Simulation summary

Calculations on an isolated pair of neutral Cl and Ba atoms (lowest electronic state found, positive if the Ba end is positive) with scalar-relativistic r2SCAN yield a dipole moment at R = 2 Å of 1.35 D and a dipole moment at R = 2.2 Å of 2.26 D. With scalar-relativistic r2SCAN, we obtain for the isolated neutral Sc–Fe diatomic system (lowest electronic state found, positive if the Fe end is positive) a dipole moment at R = 1.8 Å of -2.27 D. Calculations on gaseous Ga(hmds)3 (hmds: bis(trimethylsilyl)amido) with PBE0-D3(BJ) yield a magnitude of the dipole moment of 0.00 D, a HOMO eigenvalue of -6.87 eV, a theoretical ε_LUMO − ε_HOMO of 6.50 eV, a zero-point vibrational energy of 1811.2 kJ mol⁻¹, a S⦵(298 K) of 1096 J/(mol K) and a strongest infrared absorption peak, harmonic wavenumber of 894 cm⁻¹. Calculations on gaseous Zr(C13H14)Br2 (C13H14 has SMILES CC(C)(c1ccc[cH-]1)c1ccc[cH-]1) (from the crystal with space group P21/m, 2 formula units per primitive cell) with rev-vdW-DF2 yield a net dipole moment of 5.11 D, a lowest harmonic frequency ω_min of 26 cm⁻¹, an average zirconium–bromine bond length of 2.580 angstrom and an average zirconium–carbon bond length of 2.514 angstrom. Calculations on gaseous ScCp2(NHtBu) with PBE0-D3(BJ) yield a magnitude of the dipole moment of 0.39 D, a HOMO eigenvalue of -6.02 eV, a theoretical ε_LUMO − ε_HOMO of 4.85 eV, a zero-point vibrational energy of 804.8 kJ mol⁻¹, a S⦵(298 K) of 539 J/(mol K) and a strongest infrared absorption peak, harmonic wavenumber of 803 cm⁻¹. Calculations on gaseous RuMe3 (name: trimethylruthenium) with ωB97M-V without VV10//ωB97X-D3(BJ) yield a magnitude of the dipole moment of 1.09 D. Calculations on gaseous AlMe2I (name: iododimethylaluminium) with ωB97M-V without VV10//ωB97X-D3(BJ) yield a magnitude of the dipole moment of 2.12 D. Calculations on gaseous CH2CHNH2 with PBE0-D3(BJ) yield a μ_D of 1.59 D, an energy of the highest occupied molecular orbital (HOMO) of -6.06 eV, a theoretical HOMO–LUMO separation of 5.85 eV, a ZPE of 181.5 kJ mol⁻¹ and a standard absolute entropy, 298 K of 266 J/(mol K). With scalar-relativistic r2SCAN, we obtain for an isolated pair of neutral Mo and Sn atoms (lowest electronic state found, positive if the Sn end is positive) a dipole moment at R = 2.4 Å of -2.02 D. Calculations on gaseous CuC12H30N5Si2, the monomer of Cu2(C12H30N5Si2)2 (C12H30N5Si2 has SMILES CN(C)C(=N[Si](C)(C)C)N=C([N-][Si](C)(C)C)N(C)C) (from the crystal with space group C2/c, 2 formula units per primitive cell) with rev-vdW-DF2 yield a net dipole moment of 1.85 D. Calculations on gaseous Al(CH2CHCH2)I2 with PBE0-D3(BJ) yield a μ_D of 2.45 D, an energy of the highest occupied molecular orbital (HOMO) of -7.17 eV, a theoretical HOMO–LUMO separation of 5.75 eV, a ZPE of 189.3 kJ mol⁻¹ and a standard absolute entropy, 298 K of 416 J/(mol K). With PBE0-D3(BJ), we obtain for gaseous [Sc(SH)3]2 a magnitude of the dipole moment of 0.62 D, a HOMO eigenvalue of -7.59 eV, a theoretical ε_LUMO − ε_HOMO of 4.50 eV, a zero-point vibrational energy of 151.2 kJ mol⁻¹, a S⦵(298 K) of 544 J/(mol K) and a strongest infrared absorption peak, harmonic wavenumber of 455 cm⁻¹.